Simulation summary

With r2SCAN, we obtain for ZrVB4 in P6/mmm a reflectance (450 nm) of 46 %, a reflectance (550 nm) of 48 %, a reflectance (633 nm) of 53 % and a reflectance (650 nm) of 55 %.